crystal  space group  case  functional  remark  result  measured
A15 Nb₃Ge  -  -  r²SCAN  doubtful  near-Fermi-level density of states (DOS, window half-width ≈ 0.4 eV) 0.967 states/eV per atom  -
WNbS₃Se  P3m1, No. 156  -  vdW-DF  doubtful  near-Fermi-level density of states (DOS, window half-width ≈ 0.4 eV) 0.401 states/eV per atom  -
W2MoVS8  Pmm2  neutral S-on-W antisite (site 1 of 2), 24-atom cell  LDA  -  near-Fermi-level density of states (DOS, window half-width ≈ 0.4 eV) 0.388 states/eV per atom  -
MoTiS₄  P6̄m2, No. 187  -  rev-vdW-DF2  doubtful  near-Fermi-level density of states (DOS, window half-width ≈ 0.4 eV) 0.219 states/eV per atom  -
Al₂AgCo  P4/mmm, No. 123  -  PW91  -  near-Fermi-level density of states (DOS, window half-width ≈ 0.4 eV) 0.351 states/eV per atom; degree of spin polarisation around E_F 4.31 %; max. atomic spin moment m_s 0.555 μB  -
Zn₃CrAs₂Cl₂  Cmm2, No. 35  -  PBEsol  -  near-Fermi-level density of states (DOS, window half-width ≈ 0.4 eV) 0.232 states/eV per atom; degree of spin polarisation around E_F 82.71 %; max. atomic spin moment m_s 3.307 μB  -
ReWO₆  Cmmm, No. 65  neutral V_O (site 2 of 6), supercell of 24 atoms  PBEsol  -  near-Fermi-level density of states (DOS, window half-width ≈ 0.4 eV) 0.327 states/eV per atom  -
Ni₃PtCo₂Fe₆  Amm2, No. 38  Ru_Fe (site 2 of 3), doped with 16.7% ruthenium  PBEsol  doubtful  near-Fermi-level density of states (DOS, window half-width ≈ 0.4 eV) 1.125 states/eV per atom  -
ordered Zr₀.₂Ti₀.₈N  R3̄m, No. 166  -  r²SCAN  -  near-Fermi-level density of states (DOS, window half-width ≈ 0.4 eV) 0.397 states/eV per atom  -
Ni₆FeSb  P4/mmm, No. 123  -  PBEsol  -  near-Fermi-level density of states (DOS, window half-width ≈ 0.4 eV) 0.832 states/eV per atom; degree of spin polarisation around E_F -39.21 %; max. atomic spin moment m_s 2.921 μB  -
CrWVN₃  P3m1, No. 156  -  PBEsol  -  near-Fermi-level density of states (DOS, window half-width ≈ 0.4 eV) 0.608 states/eV per atom  -
Cu3Au-type PbPt₃  -  -  PBEsol  -  near-Fermi-level density of states (DOS, window half-width ≈ 0.4 eV) 0.318 states/eV per atom  -
ordered Hf₀.₇₅Ti₀.₂₅  Imm2, No. 44  -  PBE  -  near-Fermi-level density of states (DOS, window half-width ≈ 0.4 eV) 1.064 states/eV per atom; free-carrier plasma energy averaged over all directions 3.785 eV; mean ρ_0 × λ over crystal directions 13.95 10⁻¹⁶ Ω m²; mixing energy relative to Hf and Ti in the P63/mmc structure 29.06 meV atom⁻¹  -
rhombohedral Cr2Se3  R-3  Sn substituting for Cr (site 1 of 3), 25% Sn  PBEsol+SOC  -  near-Fermi-level density of states (DOS, window half-width ≈ 0.4 eV) 0.320 states/eV per atom; net spin magnetic moment per cell 8.682 μB; max. atomic spin moment m_s 2.883 μB  -
NbSiC2  P3m1  Ta substituting for Nb (site 2 of 2), 1 in 8  PBEsol  -  near-Fermi-level density of states (DOS, window half-width ≈ 0.4 eV) 0.281 states/eV per atom  -
shandite Sn₂Rh₃S₂  R3̄m, No. 166  Bi_S, site fraction 1/8  PBE  doubtful  near-Fermi-level density of states (DOS, window half-width ≈ 0.4 eV) 0.461 states/eV per atom  -
CSi₅  P3m1, No. 156  -  r²SCAN  -  near-Fermi-level density of states (DOS, window half-width ≈ 0.4 eV) 0.080 states/eV per atom  -
W4SeTe7  Pm  -  LDA  -  near-Fermi-level density of states (DOS, window half-width ≈ 0.4 eV) 0.293 states/eV per atom  -
ZrHfCN  R3m, No. 160  -  rSCAN  -  near-Fermi-level density of states (DOS, window half-width ≈ 0.4 eV) 0.223 states/eV per atom  -
IrRuBr₆  P3̄1m, No. 162  Te_Br, site fraction 1/18  r2SCAN+rVV10  -  near-Fermi-level density of states (DOS, window half-width ≈ 0.4 eV) 0.435 states/eV per atom  -
TiAlO3  R3c  -  LAK  -  near-Fermi-level density of states (DOS, window half-width ≈ 0.4 eV) 0.489 states/eV per atom; degree of spin polarisation around E_F 99.92 %; max. atomic spin moment m_s 0.922 μB  -
MoNbN₂  P3m1, No. 156  Zr_Nb (site 2 of 2), site fraction 1/8  r²SCAN  -  near-Fermi-level density of states (DOS, window half-width ≈ 0.4 eV) 0.293 states/eV per atom  -
delta-Al₃Pd₂  P3̄m1, No. 164  neutral V_Al (11-fold site), supercell of 30 atoms  PBEsol  -  near-Fermi-level density of states (DOS, window half-width ≈ 0.4 eV) 0.299 states/eV per atom  -
Nb₃Ta₂HfN₆  Pm, No. 6  neutral Cᵢ, supercell of 24 atoms  rev-vdW-DF2  -  near-Fermi-level density of states (DOS, window half-width ≈ 0.4 eV) 0.240 states/eV per atom  -
CoPdO₂ delafossite  -  -  PBEsol  -  near-Fermi-level density of states (DOS, window half-width ≈ 0.4 eV) 0.324 states/eV per atom  -
MoN  P6₃/mmc, No. 194  O_N, doped with 25% oxygen  LDA  -  near-Fermi-level density of states (DOS, window half-width ≈ 0.4 eV) 0.569 states/eV per atom  -
Pb₂K  Fd3̄m, No. 227  -  WC  doubtful  near-Fermi-level density of states (DOS, window half-width ≈ 0.4 eV) 0.669 states/eV per atom  -
CuAl  P1̄, No. 2  neutral V_Al (next to 6 Al and 6 Cu), supercell of 30 atoms  PBEsol  -  near-Fermi-level density of states (DOS, window half-width ≈ 0.4 eV) 0.236 states/eV per atom  -
TaW3Se8  P-6m2  -  rev-vdW-DF2  -  near-Fermi-level density of states (DOS, window half-width ≈ 0.4 eV) 0.203 states/eV per atom  -
TiZrN  Cmmm, No. 65  -  LDA  -  near-Fermi-level density of states (DOS, window half-width ≈ 0.4 eV) 0.571 states/eV per atom  -
MnS₂  Pa3̄, No. 205  -  SCAN  -  near-Fermi-level density of states (DOS, window half-width ≈ 0.4 eV) 0.099 states/eV per atom; degree of spin polarisation around E_F -77.74 %; max. atomic spin moment m_s 1.119 μB  MnS2 (pyrite, Pa-3): ordered moment = 5 μB (for Mn)
W3GeSi5  Fmm2  neutral O interstitial, 27-atom cell  r²SCAN  -  near-Fermi-level density of states (DOS, window half-width ≈ 0.4 eV) 0.166 states/eV per atom  -